RuAl [Pm-3m, cubic], lanthanum diffusion via vacancies, starting from La on Ru's site and a vacancy of Ru, whose lowest pair has La moved to Al's site | PBEsol on r2SCAN geometries (remark: the same calculation in r2SCAN missed its lab check; an upper bound) | activation energy of diffusion at a fixed vacancy concentration: 1.98 eV
ZrC [Fm-3m, cubic], rhodium diffusion via vacancies, on Zr's site, paired with a vacancy of Zr | PBEsol on r2SCAN geometries (remark: the same calculation in r2SCAN missed its lab check; a lower path may be missing) | activation energy of diffusion at a fixed vacancy concentration: 3.29 eV